{"formula": "GaAlSc2N4", "sg": "P3m1, trigonal", "case": "3 + 3 superlattice", "xc": "DFT-PBEsol", "cell volume per atom [Å3/atom]": 13}
{"formula": "Ti2CdZnC2Se2", "sg": "Pmm2, orthorhombic", "case": "1 + 1 superlattice", "xc": "PET-MAD-S 1.6 (machine-learned potential)", "cell volume per atom [Å3/atom]": 18}
{"formula": "SnZrS2TeSe", "sg": "P3m1, trigonal", "case": "2 + 2 superlattice", "xc": "DFT (LDA)", "cell volume per atom [Å3/atom]": 24}
{"formula": "Cd4TeSSe2", "sg": "P3m1, trigonal", "case": "2 + 2 superlattice", "xc": "PET-OMat-S (machine-learned potential)", "cell volume per atom [Å3/atom]": 30}